crystal, symmetry, case, functional, QP gap Eg from r2SCAN-based G0W0 [eV], smallest direct QP gap between same-spin bands from single-shot GW on r2SCAN [eV], spin splitting of the conduction band edge (r2SCAN+G0W0) [eV], valence band edge spin splitting (G0W0 on r2SCAN) [eV]
double perovskite Ba2NiMoO6, -, start: r²SCAN, G0W0@r2SCAN, 2.97, 2.98, 0.00, 0.00
orthorhombic strontium manganese oxide (Sr2Mn2O5), "Pbam, #55", start: r²SCAN, G0W0@r2SCAN, 2.71, 2.74, 0.00, 0.00
tetragonal chromium titanium tantalum oxide (CrTiTaO6), "P4_2nm, #102", start: r²SCAN, G0W0@r2SCAN, 2.95, 2.99, 0.00, 0.00
triclinic V2Si2O7, "P-1, #2", start: r²SCAN, G0W0@r2SCAN, 2.60, 2.61, 0.00, 0.00